amorphous In-Ga-Zn oxide (In:Ga:Zn = 1:2:1), Ga atom (bonded to 6 O; 3.81 Å from the defect) at an O vacancy with one H 2.4 Å away (charge -1; as H on metal; the missing O was bonded to 3 Ga; the metals nearest to the vacant site are Ga at 1.4 Å, Zn at 2.0 Å, Ga at 2.3 Å, Zn at 3.0 Å and Ga at 3.2 Å)
functional: HSE06 on r²SCAN geometries
remark: such values missed their lab check; a learned potential made the glass; metals trap two of the electrons, and in HSE06 such forms are almost never as stable as charge +1
⁷¹Ga quadrupolar coupling constant C_Q: 18.7 MHz

a-InGaZnO (In:Ga:Zn = 1:4:1), Ga atom (bonded to 4 O; 2.62 Å from the defect) at an O vacancy (charge 0; the missing O was bonded to 1 In, 1 Ga and 1 Zn; nearest metals In at 2.3 Å, Zn at 2.3 Å, Ga at 2.6 Å, Ga at 2.6 Å and Zn at 3.2 Å)
functional: HSE06 on r²SCAN geometries
remark: such values missed their lab check; a learned potential made the glass; it may ionize in a larger cell; includes a lasting rearrangement of the glass
⁷¹Ga quadrupolar coupling constant C_Q: 26.3 MHz